First-principles data

Compound; Symmetry; Case; Functional; Remark; Result
hexagonal ScTiNi4Ga2; P-6m2, no. 187; neutral Vac_{Sc}, 32 atoms per supercell; WC; -; electronic DOS in a window of about ±0.4 eV centered on the Fermi energy 0.723 states/eV per atom
MgCu2SnSe4; P-42m; I substituting for Se, 1 in 16; GGA-PBEsol; doubtful: the average over energy may be far from the value at the Fermi level itself, and can even change the other way; electronic DOS in a window of about ±0.4 eV centered on the Fermi energy 0.146 states/eV per atom
monoclinic Ga4Al4N7As; Cm, no. 8; Zn_{Al} (site 1 of 4), sublattice concentration 1/8; r2SCAN+SOC; -; electronic DOS in a window of about ±0.4 eV centered on the Fermi energy 0.017 states/eV per atom
BaSrPd2P2; P-3m1; -; HSE06; -; electronic DOS in a window of about ±0.4 eV centered on the Fermi energy 0.300 states/eV per atom
VTaMo2O10; P4mm; W substituting for Mo, 1 in 4; r²SCAN; doubtful: the cells may differ in a second way, such as a distortion that only some of them made, so their differences needn't come from the stated change; "electronic DOS in a window of about ±0.4 eV centered on the Fermi energy 0.208 states/eV per atom; degree of spin polarisation around E_F 16.08 %; total magnetization of the cell 2.906 μB; maximum spin magnetic moment on a single atom 0.794 μB"
tetragonal MgZnGaAl2; I4mm, no. 107; -; mBEEF; -; electronic DOS in a window of about ±0.4 eV centered on the Fermi energy 0.225 states/eV per atom
monoclinic MgNi6In5; C2/m, no. 12; -; HSE06; -; electronic DOS in a window of about ±0.4 eV centered on the Fermi energy 0.348 states/eV per atom
orthorhombic NbRhAs; Pnma, no. 62; -; optB86b-vdW; -; electronic DOS in a window of about ±0.4 eV centered on the Fermi energy 0.677 states/eV per atom
tetragonal La2PtPd3Al4; P-4m2, no. 115; Si_{Al} (site 2 of 3), sublattice concentration 1/16; r2SCAN+rVV10; -; electronic DOS in a window of about ±0.4 eV centered on the Fermi energy 0.656 states/eV per atom
cubic Ni4AuIn; F-43m, no. 216; Sn_{Au}, sublattice concentration 1/4; HSE06; "not the ground state; doubtful"; electronic DOS in a window of about ±0.4 eV centered on the Fermi energy 0.627 states/eV per atom
tetragonal Pt2CuAl; P4/mmm, no. 123; Ta_{Al}, sublattice concentration 1/8; HSE06; -; electronic DOS in a window of about ±0.4 eV centered on the Fermi energy 0.196 states/eV per atom
tetragonal RhNiSi2; P4mm, no. 99; Cu_{Ni}, sublattice concentration 1/8; SOGGA; -; electronic DOS in a window of about ±0.4 eV centered on the Fermi energy 0.347 states/eV per atom
orthorhombic Sr5Au2Ga; Fmmm, no. 69; -; HSE06; -; electronic DOS in a window of about ±0.4 eV centered on the Fermi energy 0.610 states/eV per atom
cubic ScFe4Ga; F-43m, no. 216; W_{Sc}, sublattice concentration 1/4; r²SCAN; -; "electronic DOS in a window of about ±0.4 eV centered on the Fermi energy 0.770 states/eV per atom; degree of spin polarisation around E_F -24.30 %; total magnetization of the cell 33.71 μB; maximum spin magnetic moment on a single atom 2.509 μB"
trigonal Fe6BSi2; P31m, no. 157; -; HSE12; -; "electronic DOS in a window of about ±0.4 eV centered on the Fermi energy 0.233 states/eV per atom; degree of spin polarisation around E_F -20.08 %; maximum spin magnetic moment on a single atom 2.782 μB"
monoclinic TaPt2Se5Te; Cm, no. 8; Sb_{Te}, sublattice concentration 1/6; r2SCAN+D3(BJ); doubtful: the cells may differ in a second way, such as a distortion that only some of them made, so their differences needn't come from the stated change; electronic DOS in a window of about ±0.4 eV centered on the Fermi energy 0.206 states/eV per atom
trigonal SiTe; P-3m1, no. 164; -; LDA; -; electronic DOS in a window of about ±0.4 eV centered on the Fermi energy 0.214 states/eV per atom
rhombohedral Mg4Ag3; R-3, no. 148; neutral Mg_{Ag}, 28 atoms per supercell; HSE06; doubtful; electronic DOS in a window of about ±0.4 eV centered on the Fermi energy 0.280 states/eV per atom
tetragonal MgFe2Pd9; P4/mmm, no. 123; -; GGA-PBEsol; -; "electronic DOS in a window of about ±0.4 eV centered on the Fermi energy 0.859 states/eV per atom; degree of spin polarisation around E_F -25.37 %; maximum spin magnetic moment on a single atom 3.260 μB"
Ti4VO8; C2/m; -; GAM; -; "electronic DOS in a window of about ±0.4 eV centered on the Fermi energy 0.462 states/eV per atom; degree of spin polarisation around E_F 24.68 %; maximum spin magnetic moment on a single atom 1.775 μB"
Rh5Sn3; Cmmm; Ag substituting for Rh (next to 6 Rh and 6 Sn), 1 in 20; r²SCAN; -; electronic DOS in a window of about ±0.4 eV centered on the Fermi energy 0.466 states/eV per atom
La2NiIn10; I4/mmm; -; r2SCAN+SOC; doubtful; electronic DOS in a window of about ±0.4 eV centered on the Fermi energy 0.414 states/eV per atom
trigonal PdNiGe; P31m, no. 157; -; LDA; -; electronic DOS in a window of about ±0.4 eV centered on the Fermi energy 0.322 states/eV per atom
ScTaC2; Pmmn; B substituting for C (next to 2 Sc and 4 Ta), 12.5% B; revTPSS; -; electronic DOS in a window of about ±0.4 eV centered on the Fermi energy 0.230 states/eV per atom